Simulation summary

According to GGA-PBEsol, the (101) surface of HgS in P42/mnm (14.4 Å film) has a VBM depth below vacuum of 5.83 eV. As measured, HgS (phase not stated) has an ionisation energy of 5.9 eV (photoelectric threshold).
At the r²SCAN+D3(BJ) level, an ultrathin sheet of monoclinic AlB3N2P2 in Cm, no. 8 (2-layer) (remark: doubtful) shows a VBM depth below vacuum of 5.53 eV.